dissociative ionization of gas-phase CoH2 by electron impact to give CoH⁺ + H + 2e⁻; B2GP-PLYP-D3(BJ)//ωB97X-D3(BJ) (remark: not checked against measurements); thermochemical threshold energy at 0 K 10.35 eV
the gas-phase dissociation RuMeCl → RuCl + CH3; B2GP-PLYP-D3(BJ)//ωB97X-D3(BJ) (remark: not checked against measurements; a ground state's spin is unsure); bond dissociation energy at 0 K 2.16 eV